a mean-field microkinetic model on RPBE//rev-vdW-DF2 (worse than guessing on published processes) run on thermal ALD of TiSi2 on Si-terminated C54-TiSi2(111) from Ti(CH3CH(CH3)O)4, then Si2Cl6, then H2, doses: 10 Pa for 2 s then 100 Pa for 10 s then 100 Pa for 10 s, with 5 s purges (remark: this model missed its lab check; the model has no sink for the precursor's carbon, so any that stays limits growth; saturation is unsure, as dense layers rebuild the surface; no growth of TiSi2; that may be false, as this functional puts deposition too far uphill) finished: net Si growth per cycle (400 °C) = 0.00 atoms/nm², net Ti growth per cycle (400 °C) = 0.00 atoms/nm²